DFT results

## TiB2 (P6/mmm), Sn diffusing interstitially
DFT-r2SCAN results
remark: not checked against measurements; may not be converged with the cell's size; a lower path may be missing
highest saddle-point energy along the Sn diffusion path relative to bulk Sn: 17.64 eV

## ZrB2 (P6/mmm), Pt migration by the interstitial mechanism
PBEsol on r²SCAN geometries results
remark: not checked against measurements; may not be converged with the cell's size; a lower path may be missing
highest saddle-point energy along the Pt diffusion path relative to bulk Pt: 11.74 eV

## Hf (P63/mmc), Be migration by the interstitial mechanism
RPBE on r²SCAN geometries results
remark: not checked against measurements
highest saddle-point energy along the Be diffusion path relative to bulk Be: 2.59 eV

## Ti (P63/mmc), Be diffusing interstitially
DFT-r2SCAN results
remark: not checked against measurements
highest saddle-point energy along the Be diffusion path relative to bulk Be: 2.17 eV

## Zr (P63/mmc), Zn diffusing interstitially
DFT-r2SCAN results
remark: not checked against measurements; a lower path may be missing
highest saddle-point energy along the Zn diffusion path relative to bulk Zn: 1.92 eV

## TaN (P-62m), Pd diffusing interstitially
optB86b-vdW on r²SCAN geometries results
remark: not checked against measurements; may not be converged with the cell's size
highest saddle-point energy along the Pd diffusion path relative to bulk Pd: 10.49 eV